Computed values

Al0.31P0.25Si0.25B0.19O1.88 glass by r2SCAN with HSE06's shift (remark: a learned potential made the glass) => calculated optical band gap (Tauc) 7.35 eV, n (λ = 633 nm) 1.500